DFT results

Calculations on the rearranged defect that began as C on Mo's site in Al$_5$Mo (R$\bar{3}$c) with r2SCAN + defect scattering theory (remark: not checked against measurements; a host atom left its site as it relaxed; another form has nearly the same energy) yield a Δρ$_0$,avg/c in the dilute limit of 78.7 μΩ cm per at.%, a dρ_0,a/dc (c → 0) of 82.2 μΩ cm per at.% and a specific residual resistivity along the c axis (dilute limit) of 71.8 μΩ cm per at.%. Calculations on the V$_{Al}$-N$_{i}$ complex in AlIr (Pm$\bar{3}$m) with PBEsol + defect scattering theory (remark: not checked against measurements; only metastable, as the same atoms are lower as a pair) yield a dρ_0/dc (c → 0) of 42.5 μΩ cm per at.%.